Computed values

compound  symmetry  case  functional  density of states within about 0.4 eV of the Fermi level [states/eV per atom]
PtPd₃Bi₈  R3̄  Ag-on-Bi substitution (next to 1 Bi and 3 Pd), substituted fraction x = 1/16  r2SCAN+SOC  0.453
BaNbP₂O₈  P3̄m1  Si-on-P substitution, substituted fraction x = 1/6  optB88-vdW  0.333
PdAu₃  Pmm2  neutral H interstitial, 32-atom simulation cell  DFT-PBEsol  0.351
Ti₂CAs  P6₃/mmc  -  OFR2  0.556